Simulation summary

Compound  Space group  System  Theory  Remark  Result
AuCu$_{2}$In$_{4}$  C2/m  -  PBEsol  -  Debye temperature from elastic wave velocities 211.8 K
TiPt$_{7}$(100) slab  I4/mmm  3.9 Å thick film  PBEsol  -  E$_{vac}$ − E$_{F}$ 5.50 eV
LuSi$_{2}$NbO$_{8}$  I$\bar{4}$  point defect Vac$_{\mathrm{Lu}}^{×}$, 60-atom supercell, referenced to the pure elements  MACE-MPA-0+D3(BJ) (machine-learned potential)  -  E$_{form}$ 14.24 eV
YScAu$_{2}$Ge$_{2}$(11$\bar{2}$0) slab  P3m1  6.5 Å thick film  PBEsol  -  E$_{vac}$ − E$_{F}$ 4.38 eV
Ba$_{2}$AuCu  -  (11$\bar{2}$0) thin film, roughly 9 Å in thickness, outermost Au sites occupied by Hg  N12-SX  -  E$_{vac}$ − E$_{F}$ 2.43 eV
rock salt radium oxide(110) slab  -  22.1 Å thick film  N12-SX  doubtful: the result may have an error that comes from the set-up or the analysis  calculated min. direct gap 1.956 eV
MgAgCl$_{3}$(11$\bar{2}$0) slab  R$\bar{3}$  13.0 Å thick film  HSE06  -  calculated min. direct gap 4.375 eV
La4IrO7  C2/m  Ba substituting for La (8-fold site), 1 in 12  PBEsol  doubtful: two programs disagree under PBEsol  substitutional energy 2.77 eV
MgPd$_{2}$As  -  (001) thin film, film thickness ~8 Å, plane indexed on the ordered lattice, In replacing the outermost Mg atoms  HSE06  -  calculated VBM–CBM gap 0.00 eV
Sb2Se3  P21/m  (010) surface, 4.0 Å film  PET-OMat-S (machine-learned potential)  -  specific surface energy 0.10 J m⁻²
HfTi2VO8  Cm  -  HSE06  doubtful  calculated widest gap in the density of states around E$_{F}$ 2.704 eV
VSn$_{4}$S$_{5}$Se$_{5}$  P3m1  point defect Li$_{\mathrm{i}}^{×}$, 45-atom supercell, referenced to the pure elements  BEEF-vdW  doubtful: it includes the strain energy of another functional's geometry  E$_{form}$ -1.64 eV
NbV$_{7}$B$_{8}$  C2  -  HSE06  -  calculated VBM–CBM gap 0.00 eV
Hf$_{2}$ZrIn$_{3}$  -  (010) thin film, ~13 Å thick ({110} of the parent tetragonal lattice), outermost In replaced by Cd  PBEsol  -  average nearest-neighbor distance ⟨d$_{NN}$⟩ 3.047 Å; vertical height h between the lowest and highest atoms 10.99 Å; nearest-neighbour distance from a substitution site to the rest of the slab 3.089 Å
Ca2Zn3Al  Cm  (010) surface, 4.5 Å film  r2SCAN  -  specific surface energy 0.99 J m⁻²
Y$_{5}$RhAu$_{4}$  P4/mmm  point defect Y$_{\mathrm{Au}}^{×}$ (8-fold site), 40 atoms per supercell  HISS  -  electronic density of states near the Fermi level (within about 0.4 eV) 0.498 states/eV per atom
calcium metavanadate  C2/m  point defect Se$_{\mathrm{O}}$ (site 1 of 3), substituted fraction x = 1/36  SOGGA  -  substitutional energy 3.27 eV
ordered RbLiZnTe$_{0.5}$S$_{1.5}$  C2  -  HSE06  -  mixing enthalpy with respect to I$\bar{4}$m2 RbLiZnTe$_{2}$ and I$\bar{4}$m2 RbLiZnS$_{2}$ 22.91 meV atom⁻¹
LiBC$_{2}$O$_{4}$F$_{2}$  Cmcm  point defect Vac$_{\mathrm{C}}^{×}$, 40-atom supercell, referenced to the pure elements  HSE06  -  E$_{form}$ 2.55 eV
HoAu$_{2}$(001) slab  I4/mmm  9.0 Å thick film  HSE06  doubtful: it includes the strain energy of another functional's geometry  specific surface energy 1.32 J m⁻²
CaY$_{2}$Au$_{3}$(101) slab  P4/mmm  10.1 Å thick film  r²SCAN+SOC  -  calculated VBM–CBM gap 0.00 eV
HfWN  P3m1  -  PBEsol  -  electronic density of states near the Fermi level (within about 0.4 eV) 0.352 states/eV per atom
InSb$_{3}$S$_{6}$  P2$_{1}$/m  2D sheet, N = 2 layers  HISS+SOC  doubtful: the cells may differ in a second way, such as a distortion that only some of them made, so their differences needn't come from the stated change  calculated min. direct gap 1.937 eV
Ga$_{8}$NP$_{7}$  R3  point defect Ga$_{\mathrm{P}}^{×}$ (site 3 of 3), 32-atom supercell, referenced to the pure elements  r2SCAN  -  E$_{form}$ 1.36 eV
zircon-type LuVO4  I41/amd  W substituting for Lu, 1 in 6  PBEsol  doubtful  substitutional energy 7.44 eV
HfAt$_{4}$  P$\bar{1}$  point defect Vac$_{\mathrm{At}}^{×}$ (2-fold site), supercell size: 30 atoms, chemical potential limit: Hf-rich  r²SCAN+D3(BJ)  -  E$_{form}$ 1.69 eV
Hf$_{3}$Co$_{2}$NiSi$_{3}$  P3m1  -  SevenNet-l3i5 (machine-learned potential)  -  K$_{0}$ 146 GPa
Au2AgZn  R-3m  -  LDA  -  electronic density of states near the Fermi level (within about 0.2 eV) 0.251 states/eV per atom; average band velocity magnitude at E$_{F}$ 11.81 10⁵ m/s
ThAsS  P4/nmm  point defect Vac$_{\mathrm{S}}^{×}$, 24 atoms per supercell  LDA  -  electronic density of states near the Fermi level (within about 0.4 eV) 0.474 states/eV per atom
ordered ZnSn$_{0.5}$Si$_{0.5}$As$_{2}$(100) slab  I$\bar{4}$2m  11.4 Å thick film  HSE06  -  average nearest-neighbor distance ⟨d$_{NN}$⟩ 2.434 Å; film thickness t from the outermost nuclear positions 11.43 Å; shortest interatomic distance d$_{min}$ 2.380 Å
WAl  P4/nmm  -  r2SCAN  -  unit-cell edge length a 3.246 Å; c-axis length 5.826 Å; crystal density 11.41 g/cm^3; average nearest-neighbor distance ⟨d$_{NN}$⟩ 2.692 Å; shortest interatomic distance d$_{min}$ 2.671 Å
MnAu3Al2  C2/m  -  PBEsol  not the ground state  unit-cell edge length a 4.364 Å; length of lattice vector b 13.17 Å; c-axis length 6.569 Å